DFT results

Calculations on the (100) face of ordered HgSe0.6Te0.4 (Imm2, orthorhombic) (8.9 Å film) with GGA-PBEsol (remark: doubtful: the cells may differ in a second way, such as a distortion that only some of them made, so their differences needn't come from the stated change) yield an ionization energy of 5.12 eV.
Calculations on the (100) face of AgPd2Sc2 (P4/mbm, tetragonal) (7.3 Å film) with r²SCAN yield an E_vac − EF of 3.33 eV.
With HSE, we obtain for a selenium atom occupying a tellurium lattice site (Se_{Te}) (site 1 of 5) in ordered Mg0.4Cd0.4Zn0.2Te (Cm, monoclinic) (1 in 15) a calculated widest band gap in the vicinity of the Fermi level of 1.953 eV and a calculated energy separation between the highest filled and lowest empty states of 1.953 eV.
Calculations on a neutral Ga-on-In antisite (site 3 of 3) in Sc3In3Ga2N8 (Cm) (48-atom cell, from the pure elements) with GGA-PBEsol yield a formation enthalpy of -0.72 eV.